Computed values

crystal & system & functional & remark & result \\
\hline
the reaction Si2H6* → SiH3SiH2* + H* on Si-terminated tetragonal MoSi2(112) precovered with 4.0 PF3 per nm² & 1.24 nm² cell & harmonic transition-state theory on RPBE//rev-vdW-DF2 & the surface itself rearranges; the layer rearranges into a lower form than its reference; an adsorbed state may be short-lived; the layer has a lower arrangement that the search missed; counts from the reactant's rearranged layer; the top may be too high, as its layer is in a higher form than the reactant's; the search may have missed a lower arrangement of the layer; the reactant is unbound in this method, so this means little & base-10 logarithm of the forward reaction rate constant in s⁻¹ at 200 °C 5.2; base-10 logarithm of the forward reaction rate constant in s⁻¹ at 300 °C 6.3; base-10 logarithm of the forward reaction rate constant in s⁻¹ at 400 °C 7.1 \\
reaction Hf(N(CH3)2)3(NH2)(Cp)* + H* → Hf(N(CH3)2)2(NH2)(Cp)* + HN(CH3)2* on Hf/N-terminated HfN(100) & - & harmonic transition-state theory on rev-vdW-DF2 & this method missed its lab check on barriers; a much lower path may exist & common logarithm of the rate constant of the forward reaction in s⁻¹ per site, at 200 °C and unit coverages -6.0; common logarithm of the rate constant of the forward reaction in s⁻¹ per site, at 300 °C and unit coverages -2.6; common logarithm of the rate constant of the forward reaction in s⁻¹ per site, at 400 °C and unit coverages -0.3; log10 of the backward rate constant in site⁻¹ s⁻¹ at 300 °C and unit coverages -2.6 \\
reaction Ru(Me-amd)(CO)2* → Ru(CO)2* + Me-amd* on Al/Ru-terminated RuAl(110) & Me-amd: N,N'-dimethylacetamidinate & harmonic transition-state theory on rev-vdW-DF2 & this method missed its lab check on barriers; only an estimate, as no saddle converged & base-10 logarithm of the forward reaction rate constant in s⁻¹ at 200 °C 4.6; base-10 logarithm of the forward reaction rate constant in s⁻¹ at 300 °C 6.0; base-10 logarithm of the forward reaction rate constant in s⁻¹ at 400 °C 7.1; log10 of the backward rate constant in site⁻¹ s⁻¹ at 300 °C and unit coverages 6.5 \\
reaction CHNH$_{2}$* → NH$_{2}$* + CH* on Al/Cu-terminated θ-CuAl$_{2}$(101) & - & harmonic transition-state theory on optB88-vdW//rev-vdW-DF2 & the same calculation in rev-vdW-DF2 missed its lab check on barriers & base-10 logarithm of the forward reaction rate constant in s⁻¹ at 200 °C 3.4; base-10 logarithm of the forward reaction rate constant in s⁻¹ at 300 °C 5.2; base-10 logarithm of the forward reaction rate constant in s⁻¹ at 400 °C 6.5; log10 of the backward rate constant in site⁻¹ s⁻¹ at 300 °C and unit coverages -2.0 \\
reaction Ir(EtCp)(chd)* → Ir(EtCp)* + chd* on Ir(211) precovered with 7.7 CO per nm² & 1.82 nm² cell, chd: 1,3-cyclohexadiene & harmonic transition-state theory on optB88-vdW//rev-vdW-DF2 & the same calculation in rev-vdW-DF2 missed its lab check on clean surfaces' barriers; an adsorbate's ring lies on the surface, and has nearly left its metal; the barrier may be far too high, as the path may not begin at the reactant's lowest pose; the saddle has no imaginary mode on a rigid slab; may be too fast, as any rise to the separated fragments isn't counted & base-10 logarithm of the forward reaction rate constant in s⁻¹ at 200 °C -1.3; base-10 logarithm of the forward reaction rate constant in s⁻¹ at 300 °C 1.5; base-10 logarithm of the forward reaction rate constant in s⁻¹ at 400 °C 3.4 \\
reaction Ni(CH2CHCH2)(Cp)* → Ni(Cp)* + CH2CHCH2* on Ni-terminated δ-Ni2Si(100) (axes b < a < c) precovered with 1.9 CH2CHCH2 per nm² & lateral cell area: 1.05 nm² & harmonic transition-state theory on r2SCAN+rVV10//rev-vdW-DF2 & the same calculation in rev-vdW-DF2 missed its lab check on clean surfaces' barriers; the layer rearranges into a higher form than its reference, and a lower one may exist; an adsorbate's ring lies on the surface, and has nearly left its metal; no saddle was found on the path; may be too fast, as any rise to the separated fragments isn't counted & base-10 logarithm of the forward reaction rate constant in s⁻¹ at 200 °C 6.6; base-10 logarithm of the forward reaction rate constant in s⁻¹ at 300 °C 8.0; base-10 logarithm of the forward reaction rate constant in s⁻¹ at 400 °C 9.0 \\
splitting of (CH3)2NNH2* into N(CH3)2* and NH2* on the (111) face of rhodium with preadsorbed chlorine at 6.0 × 10¹⁴ cm⁻² & 1.01 nm² of surface per periodic cell & harmonic transition-state theory on optB88-vdW//rev-vdW-DF2 & the same calculation in rev-vdW-DF2 missed its lab check on clean surfaces' barriers; the layer rearranges into a higher form than its reference, and a lower one may exist; may be too fast, as any rise to the separated fragments isn't counted & base-10 logarithm of the forward reaction rate constant in s⁻¹ at 200 °C 7.3; base-10 logarithm of the forward reaction rate constant in s⁻¹ at 300 °C 8.5; base-10 logarithm of the forward reaction rate constant in s⁻¹ at 400 °C 9.4 \\
the reaction Mo((CH3)3CN)2(N(CH3)2)2* → Mo((CH3)3CN)2(CH3NCH2)(N(CH3)2)* + H* on Mo(321) precovered with 5.4 Si per nm² & 1.67 nm² cell & harmonic transition-state theory on optB88-vdW//rev-vdW-DF2 & the same calculation in rev-vdW-DF2 missed its lab check on clean surfaces' barriers; may be too fast, as any rise to the separated fragments isn't counted & base-10 logarithm of the forward reaction rate constant in s⁻¹ at 200 °C 8.6; base-10 logarithm of the forward reaction rate constant in s⁻¹ at 300 °C 9.5; base-10 logarithm of the forward reaction rate constant in s⁻¹ at 400 °C 10.2; base-10 logarithm of the reactive sticking coefficient at 300 °C 0.0 \\
decomposition of surface-bound CH$_{3}$CHI to surface-bound CH$_{2}$CHI and hydrogen adatom on Pt(111) & - & harmonic transition-state theory on rev-vdW-DF2 & this method missed its lab check on barriers & base-10 logarithm of the forward reaction rate constant in s⁻¹ at 200 °C 3.8; base-10 logarithm of the forward reaction rate constant in s⁻¹ at 300 °C 5.3; base-10 logarithm of the forward reaction rate constant in s⁻¹ at 400 °C 6.4; log10 of the backward rate constant in site⁻¹ s⁻¹ at 300 °C and unit coverages 4.5 \\
CCHCHCHCHC* → 2 CHCHC* on Si-terminated Mo$_{5}$Si$_{3}$(110) & - & harmonic transition-state theory on optB88-vdW//rev-vdW-DF2 & the same calculation in rev-vdW-DF2 missed its lab check on barriers & base-10 logarithm of the forward reaction rate constant in s⁻¹ at 200 °C -3.1; base-10 logarithm of the forward reaction rate constant in s⁻¹ at 300 °C -0.3; base-10 logarithm of the forward reaction rate constant in s⁻¹ at 400 °C 1.7; log10 of the backward rate constant in site⁻¹ s⁻¹ at 300 °C and unit coverages 5.3 \\
elementary step Al(CH$_{3}$)$_{3}$F* → Al(CH$_{3}$)$_{2}$F* + CH$_{3}$* on the Al-terminated D0₂₃-ZrAl$_{3}$(110) slab & - & harmonic transition-state theory on RPBE//rev-vdW-DF2 & no saddle was found on the path & base-10 logarithm of the forward reaction rate constant in s⁻¹ at 200 °C 10.3; base-10 logarithm of the forward reaction rate constant in s⁻¹ at 300 °C 10.8; base-10 logarithm of the forward reaction rate constant in s⁻¹ at 400 °C 11.2; log10 of the backward rate constant in site⁻¹ s⁻¹ at 300 °C and unit coverages 6.9 \\
dissociation of adsorbed Al(N(CH$_{3}$)$_{2}$)2F into adsorbed Al(N(CH$_{3}$)$_{2}$)2 and F on Al-terminated Ni$_{2}$Al$_{3}$(10-11) & - & harmonic transition-state theory on optB88-vdW//rev-vdW-DF2 & the same calculation in rev-vdW-DF2 missed its lab check on barriers & base-10 logarithm of the forward reaction rate constant in s⁻¹ at 200 °C -0.3; base-10 logarithm of the forward reaction rate constant in s⁻¹ at 300 °C 2.0; base-10 logarithm of the forward reaction rate constant in s⁻¹ at 400 °C 3.6; log10 of the backward rate constant in site⁻¹ s⁻¹ at 300 °C and unit coverages 6.6; base-10 logarithm of the reactive sticking coefficient at 300 °C 0.0 \\